fluorinated monoclinic HfO2(-111), with 18.3 F per nm², reaction Hf(SCH3)2* + 2 F* → Hf vacancy + HfF2(SCH3)2(g) at a top Hf atom (originally bonded to 6 F; already out on the surface, 6.3 Å from its lattice site), in a rebuilt form of the surface, 1.31 nm² cell by rev-vdW-DF2//r2SCAN+rVV10 (remark: not checked against measurements; includes a rearrangement of the surface; the surface has many rebuilt forms, and lower ones may exist; the surface is metastable, as it has a lower form) -> etch product desorption energy 2.90 eV
CuCl(110) surface, reaction CuH* → Cu vacancy + CuH(g) at a top Cu atom (originally bonded to 3 Cl), periodic surface cell, 1.60 nm² in area by r2SCAN+rVV10 (remark: not checked against measurements; the whole slab distorted, so it may not be the real surface) -> etch product desorption energy 3.57 eV
(11-20)-oriented α-AlF3, reaction AlI* + 2 F* → Al vacancy + AlF2I(g) at a top Al atom (originally bonded to 5 F), periodic surface cell, 1.39 nm² in area by RPBE//r2SCAN+rVV10 (remark: not checked against measurements) -> etch product desorption energy 1.94 eV
β-ZrF4(-111), reaction ZrH4* → Zr vacancy + ZrH4(g) at a top Zr atom (originally bonded to 6 F), 1.80 nm² cell by rev-vdW-DF2//r2SCAN+rVV10 (remark: not checked against measurements) -> etch product desorption energy 4.08 eV
(110)-oriented α-PdCl2, reaction Pd(N2H4)2* + 2 Cl* → Pd vacancy + PdCl2(N2H4)2(g) at a top Pd atom (originally bonded to 4 Cl), periodic surface cell, 1.55 nm² in area by rev-vdW-DF2//r2SCAN+rVV10 (remark: not checked against measurements) -> etch product desorption energy 3.24 eV
amorphous ZrF4, reaction Zr(OCH3)4* → Zr vacancy + Zr(OCH3)4(g) at a top Zr atom (originally bonded to 6 F), 1.39 nm² cell by ωB97M-V//r2SCAN+rVV10 (remark: not checked against measurements; a state may be metastable; one site of one small amorphous model) -> etch product desorption energy 3.62 eV
ScF3(100) at its sixfold site, reaction ScBr2* + F* → Sc vacancy + ScFBr2(g) at a top Sc atom (originally bonded to 6 F), 1.62 nm² cell by ωB97M-V//r2SCAN+rVV10 (remark: not checked against measurements; includes a rearrangement of the surface; the vacancy's form may be peculiar to r2SCAN+rVV10) -> etch product desorption energy 4.89 eV
unmodified β-Ga2O3(010) surface, reaction GaCl3(N2H4)2* + 3 H* (on O) → Ga vacancy holding 3 H + GaCl3(N2H4)2(g) at a top Ga atom (originally bonded to 3 O), periodic surface cell, 1.37 nm² in area by ωB97M-V//r2SCAN+rVV10 (remark: not checked against measurements; a state may be metastable; the surface is metastable, as it has a lower form) -> etch product desorption energy 4.19 eV
CuCl2(001) surface, reaction Cu(SCH3)2* → Cu vacancy + Cu(SCH3)2(g) at a top Cu atom (originally bonded to 4 Cl), periodic surface cell, 1.67 nm² in area by r2SCAN+rVV10 (remark: not checked against measurements; a lower magnetic state may exist) -> etch product desorption energy 4.07 eV
ZnF2(110) surface, reaction Zn(CH3COO)2* → Zn vacancy + Zn(CH3COO)2(g) at a top Zn atom (originally bonded to 5 F), periodic surface cell, 1.65 nm² in area by HSE06-D3(BJ)//r2SCAN+rVV10 (remark: not checked against measurements; a state may be metastable) -> etch product desorption energy 3.88 eV
NiF2(110) surface, reaction Ni(OCH3)2* → Ni vacancy + Ni(OCH3)2(g) at a top Ni atom (originally bonded to 5 F), periodic surface cell, 1.20 nm² in area by rev-vdW-DF2//r2SCAN+rVV10 (remark: not checked against measurements) -> etch product desorption energy 4.22 eV
SrF2(111) surface, reaction Sr(NMe2)* + F* → Sr vacancy + SrF(NMe2)(g) at a top Sr atom (originally bonded to 7 F), periodic surface cell, 1.29 nm² in area by HSE06-D3(BJ)//r2SCAN+rVV10 (remark: not checked against measurements) -> etch product desorption energy 6.19 eV